diamond cubic Si [Fd-3m], interstitial Mn, charge 0, spin 3/2, about C3v symmetry, nucleus: Si with 4 Si at 2.34 to 2.40 Å and 1 Mn at 2.78 Å, 2.78 Å from the atom with the most spin, mean of 3 alike
functional: r2SCAN on HSE06 geometries
remark: the isotropic part lacks core polarization
Fermi-contact hyperfine coupling a for silicon-29: -1.63 MHz
axial component b of the ²⁹Si hyperfine tensor (A∥ = a + 2b): 0.63 MHz

4H-SiC [P63mc], interstitial C, 4H polytype, charge -1, spin 1/2, about Cs symmetry, nucleus: Si with 4 C at 1.78 to 1.90 Å, 1.78 Å from the atom with the most spin, the higher in isotropic coupling's size of 2 such
functional: r2SCAN on HSE06 geometries
remark: the isotropic part lacks core polarization
Fermi-contact hyperfine coupling a for silicon-29: 36.7 MHz
axial component b of the ²⁹Si hyperfine tensor (A∥ = a + 2b): 0.92 MHz

beta-Si3N4 [P63/m], Pt on Si's site, charge -1, spin 1/2, about C1 symmetry, nucleus: Si with 4 N at 1.65 to 1.75 Å, 3.09 Å from the atom with the most spin
functional: PBEsol on HSE06 geometries
remark: the isotropic part lacks core polarization
Fermi-contact hyperfine coupling a for silicon-29: -5.54 MHz
axial component b of the ²⁹Si hyperfine tensor (A∥ = a + 2b): -0.69 MHz

sinoite (disilicon dinitride oxide), B substitutional on Si paired with the N vacancy (B_{Si}–V_{N}), charge -1, spin 1/2, about C1 symmetry, nucleus: Si with 1 O at 1.68 Å, 2 N at 1.81 to 1.83 Å and 1 Si at 2.48 Å, 2.92 Å from the atom with the most spin
functional: r2SCAN on HSE06 geometries
remark: this charge is never the stable one; the isotropic part lacks core polarization
Fermi-contact hyperfine coupling a for silicon-29: -166 MHz
axial component b of the ²⁹Si hyperfine tensor (A∥ = a + 2b): -20.8 MHz

α-quartz silicon dioxide [P3_221], As substitutional on Si (As_{Si}), charge 0, spin 1/2, about C2 symmetry, nucleus: Si with 4 O at 1.61 to 1.63 Å, 3.13 Å from the atom with the most spin, mean of 2 alike
functional: hybrid DFT (HSE06)
remark: this charge is never the stable one; the isotropic part lacks core polarization
Fermi-contact hyperfine coupling a for silicon-29: 0.40 MHz
axial component b of the ²⁹Si hyperfine tensor (A∥ = a + 2b): 0.28 MHz

zinc-blende SiGe [F-43m], C on Si's site next to a vacancy of Si, an ordered alloy, charge -1, spin 1/2, about Cs symmetry, nucleus: Si with 4 Ge at 2.39 to 2.50 Å, 4.29 Å from the atom with the most spin, mean of 2 alike
functional: DD-PBE0 on HSE06 geometries
remark: the ground state is unsure; may be spin-contaminated; rough, as it's sensitive to the k-mesh; the isotropic part lacks core polarization
Fermi-contact hyperfine coupling a for silicon-29: 0.22 MHz
axial component b of the ²⁹Si hyperfine tensor (A∥ = a + 2b): 0.61 MHz